Computed values

In₃As₂Sb (I-4m2), V_As× center, 30-atom cell by GGA-PBEsol -> mean outward NN displacement Δr around the defect -0.281 angstrom, maximum atomic displacement in the host lattice 0.588 angstrom
AlB₅N₆ (P31m), V_N× center (site 3 of 3), 36-atom cell by GGA-PBE -> mean outward NN displacement Δr around the defect 0.149 angstrom, maximum atomic displacement in the host lattice 0.508 angstrom
RhCoNiAl₃ (Immm), Co_Rh× center, 24-atom cell by GGA-PBEsol (remark: doubtful: the result may have an error that comes from the set-up or the analysis) -> mean outward NN displacement Δr around the defect -0.027 angstrom
CdHg₃Zn₂Te₆ (P1), Hg_Zn× center (site 2 of 2), 24-atom cell by GGA-PBEsol -> mean outward NN displacement Δr around the defect 0.136 angstrom, maximum atomic displacement in the host lattice 0.169 angstrom
Tl3AsSe3 (R3m), neutral As-on-Tl antisite, 28-atom cell by r²SCAN -> mean outward NN displacement Δr around the defect 0.006 angstrom, maximum atomic displacement in the host lattice 0.353 angstrom
HfZr3Si4S4 (I4mm), neutral Zr vacancy (site 2 of 2), 24-atom cell by r²SCAN -> mean outward NN displacement Δr around the defect -0.003 angstrom, maximum atomic displacement in the host lattice 0.124 angstrom
In₃Ga₃PAs₅ (R3), V_As× center (site 3 of 3), 24-atom cell by GGA-PBEsol -> mean outward NN displacement Δr around the defect -0.290 angstrom, maximum atomic displacement in the host lattice 1.055 angstrom
wurtzite GaN, V_N× center, 36-atom cell by GGA-PBEsol -> mean outward NN displacement Δr around the defect -0.059 angstrom, maximum atomic displacement in the host lattice 0.060 angstrom
Co (I4/mmm), V_Co× center, under +2.4% of biaxial strain in the (001) plane, 27-atom cell by GGA-PBE -> mean outward NN displacement Δr around the defect 0.001 angstrom, maximum atomic displacement in the host lattice 0.045 angstrom
Pt₂SSe₃ (P3m1), V_S× center, 24-atom cell by PBE+D3(BJ) -> mean outward NN displacement Δr around the defect 0.044 angstrom, maximum atomic displacement in the host lattice 0.162 angstrom
GeSb₂Te₄ (R-3m), V_Te× center (next to 3 Ge and 3 Te), 28-atom cell by GGA-PBEsol -> mean outward NN displacement Δr around the defect 0.000 angstrom, maximum atomic displacement in the host lattice 0.143 angstrom
SnGeSi2O8 (Cmm2), neutral O vacancy (next to 1 Ge and 2 Si), 24-atom cell by GGA-PBEsol -> mean outward NN displacement Δr around the defect 0.006 angstrom, maximum atomic displacement in the host lattice 0.537 angstrom
6H-SiC, V_C× center (site 2 of 3), 48-atom cell by GGA-PBEsol -> mean outward NN displacement Δr around the defect 0.006 angstrom, maximum atomic displacement in the host lattice 0.097 angstrom
Pb₃S₂Se (P-3m1), V_Se× center, 36-atom cell by GGA-PBEsol -> mean outward NN displacement Δr around the defect -0.098 angstrom, maximum atomic displacement in the host lattice 0.115 angstrom
SrZrPd₂Sb₂ (R3m), V_Zr× center, 24-atom cell by GGA-PBEsol -> mean outward NN displacement Δr around the defect -0.390 angstrom, maximum atomic displacement in the host lattice 1.456 angstrom
SrFe2P4O14 (P-1), neutral Fe vacancy (site 2 of 2), 42-atom cell by GGA-PBE (remark: not the ground state) -> mean outward NN displacement Δr around the defect 0.261 angstrom, maximum atomic displacement in the host lattice 0.477 angstrom
V13Ni3 (P4/mmm), neutral Ni vacancy (site 1 of 3), 32-atom cell by GGA-PBEsol -> mean outward NN displacement Δr around the defect -0.115 angstrom, maximum atomic displacement in the host lattice 0.115 angstrom
TaNbN₂ (P-6m2), Nb_Ta× center, 48-atom cell by r²SCAN -> mean outward NN displacement Δr around the defect 0.015 angstrom, maximum atomic displacement in the host lattice 0.017 angstrom
NaLiBa₆N₂ (P-6m2), V_N× center, 30-atom cell by GGA-PBEsol -> mean outward NN displacement Δr around the defect 0.199 angstrom, maximum atomic displacement in the host lattice 0.213 angstrom
In₅NAs₄ (Cm), V_As× center (site 4 of 4), 30-atom cell by r²SCAN -> mean outward NN displacement Δr around the defect -0.200 angstrom, maximum atomic displacement in the host lattice 0.406 angstrom
H4CdZnO4 (P2/m), neutral O vacancy (3-fold site), 30-atom cell by r²SCAN+D3(BJ) -> mean outward NN displacement Δr around the defect -0.904 angstrom, maximum atomic displacement in the host lattice 1.001 angstrom
InGaAl2N4 (Pm), neutral Al-on-In antisite, 32-atom cell by GGA-PBE -> mean outward NN displacement Δr around the defect -0.201 angstrom, maximum atomic displacement in the host lattice 0.206 angstrom
ZrZn₂Ga (P4/mmm), Zn_Zr× center, 32-atom cell by GGA-PBEsol -> mean outward NN displacement Δr around the defect -0.044 angstrom, maximum atomic displacement in the host lattice 0.059 angstrom
MnVO₄ (Pmn2₁), Vac_O× center (next to 2 Mn and 1 V), 24-atom cell by GGA-PBE -> mean outward NN displacement Δr around the defect 0.114 angstrom, maximum atomic displacement in the host lattice 0.217 angstrom
AuInSe₂ (R3m), Au_In× center, 28-atom cell by GGA-PBEsol -> mean outward NN displacement Δr around the defect -0.050 angstrom, maximum atomic displacement in the host lattice 0.152 angstrom
CoNiSi₄ (P4/mmm), V_Co× center, 24-atom cell by GGA-PBE -> mean outward NN displacement Δr around the defect -0.034 angstrom, maximum atomic displacement in the host lattice 0.159 angstrom
TlBiS2 (R-3m), neutral Bi vacancy, under +1.5% of biaxial strain in the (0001) plane, 28-atom cell by GGA-PBE -> mean outward NN displacement Δr around the defect 0.309 angstrom, maximum atomic displacement in the host lattice 0.315 angstrom
LiRuZn₂ (Fm-3m), Ru_Li× center, 32-atom cell by r²SCAN -> mean outward NN displacement Δr around the defect -0.002 angstrom, maximum atomic displacement in the host lattice 0.040 angstrom
RuBr3 (P63/mcm), neutral Ru vacancy, 24-atom cell by PBE+D3(BJ) -> mean outward NN displacement Δr around the defect -0.055 angstrom, maximum atomic displacement in the host lattice 0.250 angstrom
beta-Si₃N₄, V_Si× center, 42-atom cell by GGA-PBE -> mean outward NN displacement Δr around the defect 0.116 angstrom, maximum atomic displacement in the host lattice 0.184 angstrom
TiNb (Cmmm), V_Nb× center, 32-atom cell by GGA-PBE -> mean outward NN displacement Δr around the defect -0.184 angstrom, maximum atomic displacement in the host lattice 0.211 angstrom
MgZnO₂ (P3m1), V_Zn× center (site 2 of 2), 32-atom cell by GGA-PBE -> mean outward NN displacement Δr around the defect 0.200 angstrom, maximum atomic displacement in the host lattice 0.324 angstrom